Calculated properties

| compound | system | functional | remark | effective correlation energy U_eff [eV] |
|---|---|---|---|---|
| self-trapped holes (a peroxide at charge +2) in amorphous InGaZnO4 (cooled at 3 K/ps) | on atoms within a few Å of an O site at the top of the valence band, originally bonded to Ga at 1.86 Å, Zn at 1.88 Å, In at 2.10 Å, Zn at 2.15 Å | HISS | a learned potential made the glass; not checked against measurements, and a related check on crystals missed; a single hole may be bound too weakly; one site in one model | -1.42 |